Compound  Space group  Case  Method  Surface energy [J/m²]
Cs3SI(101) slab  P4/nmm  -  r²SCAN  0.08
Pd15Fe3Th2(001) slab  P4/mmm  terminated at a different atomic plane  r²SCAN  1.78